First-principles data

1. Ga₂MgS₂Te₂ (No. 5): hybrid DFT (HSE06) (remark: doubtful) mh* (harmonic average over directions) 0.438 m0
2. MgCaPH (No. 166): AM05 (remark: doubtful: it includes the strain energy of another functional's geometry) heat of formation -0.75 eV atom⁻¹